At the r2SCAN meta-GGA level, CoVO4 [Cmcm] shows a ρ of 4.55 g/cm^3, an E_compound − E_competing phases of 16 meV per atom and a cohesive energy E_c of 5.44 eV per atom.

According to r2SCAN meta-GGA, KNiVSe₃ [Cmcm, no. 63] (remark: the magnetic order is undecided) has a magnetization M of 0.06 Bohr magnetons per atom.